| Crystal | System | Method | Result |
|---|---|---|---|
| first transition state (TS1) of Si–N bond cleavage by H2O, assisted by H₃PO₄, in the Si(NH₂)₃-NHSi(CH₃)₃ cluster model of SiCN in water | 3 further explicit waters, etchant at 1 mol/L, associative path; at this point: Si-O forms | B3LYP-D4/C-PCM | Si-N distance (bond to the leaving group) 1.700 Å; magnitude of the imaginary frequency 92 cm-1; Si-O distance (forming bond) 2.283 Å; angle between the forming bond and the bond to the leaving group 90 degrees |
| first activated complex in the rupture of the Si–N bond of Si(NH₂)F₂–N(SiH₃)₂ (a cluster mimicking silicon nitride) by HF₂⁻ in aqueous medium | 3 further explicit waters, etchant at 1 mol/L, associative path; at this point: Si-F forms | B3LYP-D4/C-PCM | Si-N distance (bond to the leaving group) 1.705 Å; magnitude of the imaginary frequency 64 cm-1; Si-F distance (forming bond) 2.511 Å; angle between the forming bond and the bond to the leaving group 80 degrees |
| third intermediate in the aqueous cleavage of the Si-N bond of Si(NH2)F2-NH2 (a cluster model of silicon nitride) by F⁻ | 3 further explicit waters, etchant at 1 mol/L, associative path; at this point: adduct | B3LYP-D4/C-PCM | Si-N distance (bond to the leaving group) 1.984 Å; Si-O distance (new bond) 1.654 Å; angle between the new bond and the bond to the leaving group 91 degrees |
| second transition state in the aqueous cleavage of the Si-N bond of Si(NH2)2F-NHSiH3 (a cluster model of silicon nitride) by water | no further explicit waters, etchant at 1 mol/L, associative path; at this point: H transfer | B3LYP-D4/C-PCM | Si-N distance (bond to the leaving group) 1.975 Å; magnitude of the imaginary frequency 1514 cm-1 |
| the transition state of the gas-phase reaction HN(CH3)2 + Si(OH)3(Si(OH)3) → SiH(OH)3 + Si(OH)3(N(CH3)2) | singlet path, step 1 of 2; second reactant: a molecular model of an oxygen vacancy, which is an Si-Si bond; surface modeled: silica | ωB97X-D3(BJ) | Si-N distance (bond that the reaction forms) 1.88 Å; Si-N Mayer bond order (bond that the reaction forms) 0.77 |
| the third intermediate in the aqueous cleavage of the Si-N bond of Si(NH2)3-NHSi(OH)3 (a cluster model of silicon nitride) by HF | 3 further explicit waters, etchant at 1 mol/L, associative path; at this point: adduct | B3LYP-D4/C-PCM | Si-N distance (bond to the leaving group) 2.130 Å; Si-F distance (new bond) 1.706 Å; angle between the new bond and the bond to the leaving group 178 degrees |
| TS1 for cleavage of the Si–N bond of Si(NH₂)₃–N(SiH₃)₂ (silicon nitride cluster model) by aqueous H₂SO₄ | 3 further explicit waters, etchant at 1 mol/L, its parts already together, associative path; at this point: Si-O forms | B3LYP-D4/C-PCM | Si-N distance (bond to the leaving group) 1.692 Å; magnitude of the imaginary frequency 45 cm-1; Si-O distance (forming bond) 2.709 Å; angle between the forming bond and the bond to the leaving group 85 degrees |
| second transition state of water attack on the SiCN model cluster Si(OH)₃-NHSi(CH₃)₃ in aqueous solution (Si–N cleavage pathway) | 3 further explicit waters, in pure water, associative path; at this point: Si-N breaks | B3LYP-D4/C-PCM | Si-N distance (bond to the leaving group) 2.752 Å; magnitude of the imaginary frequency 59 cm-1 |